Computed values

Mg$_{6}$SeS$_{2}$Te$_{3}$ in P31m, no. 157, +0.5% isotropic strain within the (0001) plane; HSE06 hybrid DFT; theoretical smallest direct gap: 2.475 eV; hole mass (harmonic mean over directions): 0.488 m_e; energy relative to the unstrained cell: 0.326 meV/atom; mean in-plane stress, positive in tension: 0.378 GPa
Sr3Bi2O8 in R-3m, on the lattice of Sr3V2O8; PBE0; theoretical smallest direct gap: 3.727 eV
ilmenite-type TiZnO$_{3}$; r2SCANh; theoretical smallest direct gap: 4.454 eV [expt.: band gap 3.1 eV]
calcium ferrite-type CaAl2O4 in Pnma, at 16 GPa; LC-ωPBE; theoretical smallest direct gap: 12.71 eV
PbBaPCl in R3m, no. 160; TM; theoretical smallest direct gap: 1.484 eV
Li$_{2}$SiSeO$_{6}$ in R3, no. 146; mBEEF; theoretical smallest direct gap: 4.089 eV
Sn$_{4}$Pb$_{4}$SeTe$_{7}$ in R3m, no. 160, under 1.5 GPa pressure; DFT (PBEsol) (remark: doubtful: the gap is so narrow that the bands may be crossed or inverted); theoretical smallest direct gap: 0.101 eV
WTe$_{2}$ in P$\bar{6}$m2, no. 187; HSE06 hybrid DFT; theoretical smallest direct gap: 1.380 eV